DFT results

optB88-vdW//r2SCAN+rVV10 gives H2O adsorbed on a full inhibitor layer of 1-hexyne (bound by BuCCH + OH* → C6H9* + H2O; 5.0 per nm²) on non-crystalline HfO2 with 6.7 surface OH groups per square nanometer (A = 1.19 nm² per cell) (remark: r2SCAN+rVV10 missed its lab check on layers' densities and losses; one patch of a glass that a learned potential made; the reference surface relaxed to a lower form) an adsorption energy for molecular (undissociated) adsorption, negative if favorable of -0.89 eV.